First-principles data

rev-vdW-DF2 gives GeBr4 (P-43m, No. 215) (biaxially strained by +3% in the (001) plane) a theoretical band gap of 2.0 eV. DFT (PBE) predicts that NbMoN2 (P-3m1, No. 164) (remark: without LO-TO splitting) has a highest zone-center phonon of 579 cm⁻¹. DFT-LDA gives ordered Ge1.5Si1.5N4 (R3, No. 146) (biaxially strained by +1.6% in the (0001) plane) a volume of 11 Å³ per atom. DFT (PBE) predicts that a nanosheet of TaPtS4 (ε_biax = +1.5% in plane) has a density of states within about 0.2 eV of the Fermi level of 0.547 states/eV per atom, an energy relative to the unstrained cell of 4.320 meV/atom and a mean in-plane stress, positive in tension of 1.248 N/m. PET-OMAD-S (machine-learned potential) predicts that ordered Si2.5Ge0.5C2 (P3m1, No. 156) has a volume of 12 Å³ per atom. DFT (PBEsol) predicts that BaSrTi2O6 (Amm2) (-1.5% uniaxial strain along [001]) has a lattice constant a of 7.893 Å, a lattice constant b of 5.597 Å, a lattice constant c of 5.522 Å, a density of 5.672 g/cm³, a mean distance to the nearest neighbour of 2.078 Å and a shortest distance from O to its first shell of neighbours of 1.902 Å. DFT (PBEsol) predicts that CrMoN2 (P-3m1, No. 164) (P-3m1 configuration, 62% heteroatomic pairs) (remark: doubtful: the cells may differ in a second way, such as a distortion that only some of them made, so their differences needn't come from the stated change) has a volume of 9 Å³ per atom. PET-MAD-S 1.6+D3(BJ) (machine-learned potential) predicts that ZnN2O6 (Pa-3, No. 205) ([111] axis strained uniaxially by +1.5%) has a volume of 12 Å³ per atom. HSE06@PBE predicts that a nanosheet of WSSe (ε_biax = +1.2% in plane) (remark: doubtful) has an ionization energy of 6.0 eV. MACE-MPA-0 (machine-learned potential) predicts that MgSnN2 (R3m, No. 160) has a volume of 15 Å³ per atom. DFT (PBE) gives ordered Mg0.75Zn0.25O (P4/mmm, No. 123) ([001] axis strained uniaxially by -1.2%) a lowest optical phonon at the zone centre (negative if imaginary) of 145.0 cm⁻¹ and a mean electronic relative permittivity of 3.662. PET-OMat-S (machine-learned potential) gives MnNiCo2 (P4mm) a formation energy of 0.0 eV per atom.